First-principles data

Within r2SCAN, BaAg₄As₂ (space group R3̄m) is found to have a near-Fermi-level density of states (DOS, window half-width ≈ 0.2 eV) of 0.085 states/eV per atom.
Mg₂PdNi (space group P4/mmm) was studied in PBEsol, where its near-Fermi-level density of states (DOS, window half-width ≈ 0.2 eV) equals 0.348 states/eV per atom.
Zn₂YSnN (space group P4/mmm) (with the lattice vectors of Mg₂YSnN) was studied in r2SCAN, where its near-Fermi-level density of states (DOS, window half-width ≈ 0.2 eV) equals 0.136 states/eV per atom, its direction-averaged Drude plasma frequency equals 3.453 eV, its ab-plane unscreened plasma frequency equals 3.873 eV, its unscreened plasma frequency along c equals 2.400 eV, its direction-averaged ρλ equals 35.95 10⁻¹⁶ Ω m² and its (ρλ)_ab equals 28.60 10⁻¹⁶ Ω m².
D022 TaPd₃ (space group I4/mmm) (+3.6% uniaxial deformation along [100]) was studied in HSE06, where its near-Fermi-level density of states (DOS, window half-width ≈ 0.2 eV) equals 0.281 states/eV per atom, its average vF equals 6.714 10⁵ m/s, its energy relative to the unstrained structure equals 9.862 meV/atom and its σ (uniaxial, tension positive) equals 5.804 GPa.
Within r2SCAN, C40 VSi₂ (applied [112̄0]–[11̄00] shear of +1.5%) is found to have a near-Fermi-level density of states (DOS, window half-width ≈ 0.2 eV) of 0.545 states/eV per atom, an energy relative to the unstrained structure of 1.515 meV/atom and a τ of 2.587 GPa.
YZrZnCd (space group I4/mmm) was studied in HSE06, where its near-Fermi-level density of states (DOS, window half-width ≈ 0.2 eV) equals 0.627 states/eV per atom.
Nb₅WSn₂ (space group P4̄m2) was studied in HSE06, where its near-Fermi-level density of states (DOS, window half-width ≈ 0.2 eV) equals 0.770 states/eV per atom.
Cu6BSn2 (space group Fm-3m) was studied in HSE06 (remark: doubtful), where its near-Fermi-level density of states (DOS, window half-width ≈ 0.2 eV) equals 0.281 states/eV per atom.
YAg₂In (space group Fm3̄m) was studied in TM, where its near-Fermi-level density of states (DOS, window half-width ≈ 0.2 eV) equals 0.334 states/eV per atom and its average vF equals 7.197 10⁵ m/s.
Within r2SCAN+SOC, Zr₂AuC (space group P6₃/mmc) is found to have a near-Fermi-level density of states (DOS, window half-width ≈ 0.2 eV) of 0.772 states/eV per atom.
BaZn2InSn (space group I-4m2) (on the lattice of BaAu2InSn) was studied in PBEsol, where its near-Fermi-level density of states (DOS, window half-width ≈ 0.2 eV) equals 0.388 states/eV per atom, its direction-averaged Drude plasma frequency equals 4.952 eV, its ab-plane unscreened plasma frequency equals 5.558 eV, its unscreened plasma frequency along c equals 3.432 eV, its direction-averaged ρλ equals 16.54 10⁻¹⁶ Ω m² and its (ρλ)_ab equals 13.71 10⁻¹⁶ Ω m².
LaPt (space group Cmcm) was studied in optB88-vdW, where its near-Fermi-level density of states (DOS, window half-width ≈ 0.2 eV) equals 0.717 states/eV per atom and its average vF equals 5.447 10⁵ m/s.
Within r2SCAN, IrIn₆ (space group P4/mmm) (-1% biaxial strain parallel to (001)) is found to have a near-Fermi-level density of states (DOS, window half-width ≈ 0.2 eV) of 0.465 states/eV per atom, an energy relative to the unstrained structure of 0.780 meV/atom and a mean biaxial stress (tension positive) of -0.694 GPa.
ZrTi2Ru (space group P4/mmm) was studied in WC, where its near-Fermi-level density of states (DOS, window half-width ≈ 0.2 eV) equals 1.038 states/eV per atom and its average vF equals 3.080 10⁵ m/s.
SrLaAu2P2 (space group P-3m1) (-3.6% uniaxial strain along [11-20], other dimensions held) was studied in HSE12s, where its near-Fermi-level density of states (DOS, window half-width ≈ 0.2 eV) equals 0.306 states/eV per atom, its energy relative to the unstrained structure equals 16.82 meV/atom and its σ (uniaxial, tension positive) equals -6.800 GPa.
TaRu₂ (space group P6₃/mmc) was studied in LDA, where its near-Fermi-level density of states (DOS, window half-width ≈ 0.2 eV) equals 0.955 states/eV per atom.